Computed values

With HSE06, we obtain for wurtzite GaN with Mg on 4.17% of the cation sites and Ti on 4.17% of the cation sites (stress-free, one quasi-random Ga44Mg2Ti2N48 cell) (remark: this method missed its lab check) a computed band gap (counting any defect levels) of 3.34 eV.